Computed values

compound, symmetry, case, theory, surface energy [J m⁻²]
Sr4Zr3Ti3O16, C2, (11-1) facet, DFT-r2SCAN, 1.26